ZrN [P63/mmc]
functional: PET-OMat-S (machine-learned potential)
min. optical phonon freq. at Γ (imag. as negative): 167.3 cm-1

Zn6S2Se3Te [P3m1]
functional: Stillinger-Weber (force field)
min. optical phonon freq. at Γ (imag. as negative): 37.69 cm-1